NbMo2WS8 (P-6m2) by PBE+D3(BJ) -> density 5.696 g/cm³, mean distance to the nearest neighbour 2.417 Å, lattice constant a 3.187 Å, lattice constant c 24.03 Å, mean distance from the W site to its 6 nearest neighbours 2.414 Å
zirconium titanate (C2, no. 5) by GGA-PBEsol -> density 2.154 g/cm³, mean distance to the nearest neighbour 1.865 Å, lattice constant a 10.35 Å, lattice constant b 5.976 Å, lattice constant c 10.12 Å, β of the conventional cell 90.04 ° [measured: ZrTiO4 (orthorhombic, Pbcn): density = 5.15 g/cm³ (theoretical density from unit cell)]
ScBa2TaO6 (scandium barium tantalum oxide) (P4/mmm, no. 123) by GGA-PBEsol -> density 7.113 g/cm³, mean distance to the nearest neighbour 2.183 Å, lattice constant a 5.832 Å, lattice constant c 4.094 Å, mean distance from the Ba site to its first shell of neighbours 2.907 Å
MoWS2Se2 (P-6m2) by PBE+D3(BJ) -> density 7.521 g/cm³, mean distance to the nearest neighbour 2.469 Å, lattice constant a 3.213 Å, lattice constant c 12.40 Å, mean distance from the Mo site to its 6 nearest neighbours 2.414 Å
dimolybdenum nitride (R-3m, no. 166) by GGA-PBEsol -> density 9.726 g/cm³, mean distance to the nearest neighbour 2.126 Å, lattice constant a 2.872 Å, lattice constant c 14.77 Å, mean distance from the Mo site to its 3 nearest neighbours 2.126 Å [measured: Mo2N (phase not stated): density = 9.46 g/cm³]
Hg3S2Se (P3m1, no. 156) by r²SCAN -> density 7.547 g/cm³, mean distance to the nearest neighbour 2.587 Å, lattice constant a 4.256 Å, lattice constant c 20.90 Å, mean distance from the Hg site to its 4 nearest neighbours 2.609 Å
CsOs2O6 (Fd-3m), +3% biaxial strain in the (001) plane by r²SCAN -> density 7.376 g/cm³, longest distance from Os to its first shell of neighbours 1.958 Å, strain normal to the (001) plane -2.262 %
Ag3Cu3Al2 intermetallic (Pmm2, no. 25) by GGA-PBE -> density 7.891 g/cm³, mean distance to the nearest neighbour 2.680 Å, lattice constant a 4.394 Å, lattice constant b 5.601 Å, lattice constant c 4.858 Å, mean distance from the Al site to its 12 nearest neighbours 2.759 Å
MnFePtCo intermetallic (P4mm, no. 99) by GGA-PBE -> density 11.49 g/cm³, mean distance to the nearest neighbour 2.527 Å, lattice constant a 2.887 Å, lattice constant c 6.328 Å, mean distance from the Co site to its 14 nearest neighbours 2.699 Å
Rb5NaSe3 (rubidium sodium selenide) (P-62m, no. 189) by GGA-PBE -> density 2.972 g/cm³, mean distance to the nearest neighbour 3.185 Å, lattice constant a 9.360 Å, lattice constant c 5.062 Å, mean distance from the Na site to its 3 nearest neighbours 2.773 Å
cubic LAO (Pm-3m, no. 221), +2% biaxial strain in the (001) plane by GGA-PBE -> density 6.251 g/cm³, mean distance to the nearest neighbour 2.070 Å, shortest distance from O to its first shell of neighbours 1.879 Å, longest distance from O to its first shell of neighbours 1.944 Å, strain normal to the (001) plane -1.426 % [measured: unstrained LaAlO3 (rhombohedral perovskite, R-3c): density = 6.51 g/cm³]
GeZnO2 (R-3m, no. 166) by GGA-PBE -> density 5.938 g/cm³, mean distance to the nearest neighbour 2.241 Å, lattice constant a 3.209 Å, lattice constant c 15.99 Å, mean distance from the Ge site to its 6 nearest neighbours 2.376 Å
ZnPb (Pm-3m) by GGA-PBE -> density 9.227 g/cm³, mean distance to the nearest neighbour 3.170 Å, lattice constant a 3.661 Å, mean distance from the Zn site to its 8 nearest neighbours 3.170 Å
zinc-blende boron phosphide (F-43m, no. 216), -1.2% biaxial strain in the (110) plane by GGA-PBEsol -> density 3.066 g/cm³, mean distance to the nearest neighbour 1.938 Å, shortest distance from B to its first shell of neighbours 1.938 Å, longest distance from B to its first shell of neighbours 1.950 Å, strain normal to the (110) plane 0.342 % [measured: unstrained BP (sphalerite, F-43m): density = 2.89 g/cm³ (300 K, pycnometry)]
zinc germanium nitride (R3m, no. 160) by GGA-PBE -> density 5.753 g/cm³, mean distance to the nearest neighbour 1.892 Å, lattice constant a 3.224 Å, lattice constant c 15.97 Å, mean distance from the Ge site to its first shell of neighbours 1.794 Å
MoWO5 (molybdenum tungsten oxide) (Pmc2_1, no. 26) by GGA-PBEsol -> density 5.121 g/cm³, mean distance to the nearest neighbour 1.820 Å, lattice constant a 3.572 Å, lattice constant b 11.79 Å, lattice constant c 5.542 Å, mean distance from the Mo site to its 4 nearest neighbours 1.869 Å